Compound; System; Method; Mean bond length from W to the ligand's phenolic O [Å]; d_avg(W=O) [Å]; Mean tungsten–oxygen distance for coordinated OH⁻ [Å]; Average W–O distance to the coordinated water molecules [Å]; Total number of HBs donated to the outer solvating waters; Count of accepted hydrogen bonds from outer-sphere water
[WO2(C6H5O)(OH)(H2O)2] (solvent: water); "octahedral, singlet, ligand bound by 1 phenolic O; ligand, in any protonation state: phenolate"; B3LYP-D4/C-PCM with 12 explicit outer waters; 1.956; 1.752; 1.930; 2.251; 5; 4